Compound & Symmetry & System & Functional & Remark & Result \\
\hline
reconstructed clean β-Si$_3$N$_4$(0001) surface after replacement of 0.7 N atoms per nm² with 3 Br each & - & A = 1.50 nm² per surface cell & rev-vdW-DF2//r2SCAN+rVV10 & a rebuilt layer, which a real surface needn't reach & surface-modification-induced change in vacuum level relative to the electrostatic potential at the slab center 0.12 eV \\
cubic AuAl$_2$ & Fm$\bar{3}$m & unsupported (110) film with a thickness of 0.85 nm, made, 4 atomic layers thick, [1$\bar{1}$0] transport direction, T = 300 K & PBEsol + non-self-consistent spin-orbit coupling on rescaled r2SCAN geometries & not checked against measurements & ballistic Landauer conductance per unit width at μ − E$_F$ = -0.2 eV 7.55 G₀/nm; ballistic Landauer conductance per unit width at μ − E$_F$ = -0.1 eV 6.92 G₀/nm; ballistic Landauer conductance per unit width at μ − E$_F$ = +0.1 eV 7.42 G₀/nm; ballistic Landauer conductance per unit width at μ − E$_F$ = +0.2 eV 7.58 G₀/nm \\
aqueous conversion of [Ca(C6H5O7)(OH)(H2O)3]²⁻ (capped octahedral, singlet, ligand bound by 1 alcohol OH and 2 carboxyl O, protonated at coordinated alcohol O) to [Ca(C6H5O7)(OH)(H2O)3]²⁻ (capped trigonal prismatic, singlet, ligand bound by 1 alcohol OH and 2 carboxyl O, protonated at coordinated alcohol O) & - & ligand, in any protonation state: citrate & ωB97M-V/SMD//B3LYP-D4 with 12 explicit outer waters and a learned potential's vibrations & not checked against measurements; unsure by about 10 kJ/mol & standard Gibbs energy change at 25 °C 19.0 kJ mol⁻¹ \\
a-InGaZnO (In:Ga:Zn = 2:3:1) & - & O atom (bonded to 1 In, 1 Ga and 1 Zn; 2.79 Å from the defect) at an O vacancy holding one H (charge +1; as H on metal; the missing O was bonded to 3 In; nearest metals In at 2.0 Å, In at 2.1 Å, In at 2.4 Å, Ga at 3.1 Å and Zn at 3.3 Å) & r²SCAN & such values missed their lab check; a learned potential made the glass & ¹⁷O quadrupole coupling constant (C_Q) 5.30 MHz; η (EFG) 0.41 \\
AlN(0001), with OH on three in four of the top Al atoms and H2O on the rest, after adsorbing 2.0 HF per nm² & - & 1.00 nm² cell & r2SCAN+rVV10 & a rebuilt layer, which a real surface needn't reach; the polar slab has an unscreened field; the starting surface has a lower form & surface-modification-induced change in vacuum level relative to the electrostatic potential at the slab center 0.89 eV \\
α-quartz SiO2(0001) with 9.7 geminal silanols per nm² & - & etch step (*O)SiF3 + CH3F(g) → *OCH3 + SiF4(g) (CH3F breaking the last Si-O back bond; once the site has reacted with 1 HF), 1.44 nm² cell & r2SCAN+rVV10 & this method missed its lab check on barriers; other bonds change too & ΔE‡ relative to the adsorbed reactants 3.90 eV; energy of the transition state with respect to the infinitely separated reactants 3.48 eV; reverse barrier from the adsorbed products 3.40 eV \\
m-phase Hf$_{0.5}$Zr$_{0.5}$O$_2$ (P21/c) containing germanium at 3.12% and cerium at 3.12% of all cations & - & cell and ions relaxed to zero stress, single Hf$_{15}$Zr$_{15}$GeCeO$_{64}$ SQS cell & r²SCAN & not checked against measurements & calculated band gap E$_g$ (counting any defect levels) 2.4 eV \\
Mo3Al & Pm-3n & Ge migration by the vacancy mechanism, starting from Ge on Mo's site and a vacancy of Mo, whose lowest pair has Ge moved to Al's site & PBEsol on r2SCAN geometries & the same calculation in r2SCAN missed its lab check; an upper bound & activation energy for diffusion with a frozen-in vacancy concentration 1.75 eV \\